When Sb substituting for P in KAu2PSe4 (I222) (1 in 4) is calculated with evGW0@r2SCAN, the calculated largest E_g near the Fermi energy is 1.829 eV and the calculated electronic gap between occupied and empty levels is 1.829 eV.
When NiAu₅ (C2/m) is calculated with EAM (force field) (remark: doubtful: it relaxed to a cell whose proportions differ from the given one's by over 8%), the shear modulus (VRH average) is 31.94 GPa, the polycrystalline Young's modulus (Hill) is 90.01 GPa, the ν_VRH is 0.409, the longitudinal sound speed in the polycrystalline material is 3.400 km s⁻¹, the isotropic aggregate V_S is 1.334 km s⁻¹ and the Debye temperature from elastic constants is 178.3 K.
When the (112̄0) face of YScCu₂Ga₂ (P3̄m1) (6.4 Å slab) is calculated with hybrid DFT (HSE06), the calculated band-gap energy is 0.00 eV.
When a W atom occupying a Zr lattice site in ZrPdAg (P4/nmm) (1 out of 8) is calculated with hybrid DFT (HSE06) (remark: doubtful: it includes the strain energy of another functional's geometry), the energy of substitution is 1.36 eV.